DFT results

Within r²SCAN, the neutral point defect N_i in NbSi2 (niobium disilicide) (P3112) (27-atom cell, Si-rich) is found to have a defect formation energy of 1.5 eV.
Within HSE, a neutral He interstitial in MnTiF6 (Fm-3m) (32-atom cell, from the pure elements) (remark: doubtful: it includes the strain energy of another functional's geometry) is found to have a defect formation energy of 0.1 eV.
The neutral point defect V_Ge in Sc6Ge2PS3 (C2/m) (36-atom cell, from the pure elements) was studied in HSE (remark: doubtful: it includes the strain energy of another functional's geometry), where its defect formation energy equals 2.2 eV.
Within WC, a neutral Al vacancy in Ta2Ir2AlSb (Fdd2) (24-atom cell, from the pure elements) (remark: doubtful: it includes the strain energy of another functional's geometry) is found to have a defect formation energy of 5.0 eV.
The neutral point defect F_i in Ge15C (P1) (32-atom cell, C-rich) was studied in PET-MAD-S 1.6 (machine-learned potential), where its defect formation energy equals -1.8 eV.
Within r²SCAN, the neutral point defect V_S (site 4 of 4) in Cd5HgS4Te2 (P1) (24-atom cell, from the pure elements) is found to have a defect formation energy of 1.6 eV.
Within MS-PBEl, the neutral point defect Sc_Ag in Sc2AgSi2 (P4/mbm) (30-atom cell, from the pure elements) (remark: doubtful: it includes the strain energy of another functional's geometry) is found to have a defect formation energy of 0.0 eV.
A neutral Sr vacancy in a sheet of SrO4Cl2 (28-atom cell, from the pure elements) was studied in r²SCAN, where its defect formation energy equals 8.9 eV.
A neutral Hg vacancy in HgSb2 (P-3m1) (27-atom cell, Sb-rich) was studied in r2SCAN+rVV10 (remark: doubtful: it includes the strain energy of another functional's geometry), where its defect formation energy equals 0.4 eV.
The neutral point defect C_Ge (site 1 of 2) in SnSi4C3Ge2 (P3m1) (30-atom cell, from the pure elements) was studied in r²SCAN, where its defect formation energy equals -1.1 eV.
The neutral point defect V_Sn in ordered Mg0.5Zn1.5SnO4 (C2/m) (28-atom cell, from the pure elements) was studied in r²SCAN, where its defect formation energy equals 10.3 eV.
Within HSE, a neutral Y vacancy in Y2Ir4CuP3 (P-4m2) (40-atom cell, from the pure elements) (remark: doubtful: it includes the strain energy of another functional's geometry) is found to have a defect formation energy of 4.7 eV.
The neutral point defect V_N (5-fold site) in Hf3Zr3TaN8 (R-3m) (30-atom cell, from the pure elements) was studied in HSE (remark: doubtful: it includes the strain energy of another functional's geometry), where its defect formation energy equals 3.2 eV.
The neutral point defect O_i in Fe2ZrO5 (Cmcm) (48-atom cell, from the pure elements) was studied in WC (remark: doubtful: it includes the strain energy of another functional's geometry), where its defect formation energy equals 0.4 eV.
Within DFT-LDA, the neutral point defect V_Pt in PtSnS (Pca21) (24-atom cell, from the pure elements) (remark: doubtful: it includes the strain energy of another functional's geometry) is found to have a defect formation energy of 3.0 eV.
Within HSE, the neutral point defect V_Se (site 1 of 4) in KLaSiSe4 (P21) (28-atom cell, from the pure elements) is found to have a defect formation energy of 2.4 eV.